DFT results

Formula & Symmetry & Theory & Cell volume per atom [Å³/atom] \\
\hline
Ta$_{12}$Nb$_3$Hg$_3$N$_7$ & P$\bar{3}$1m & r2SCAN & 14 \\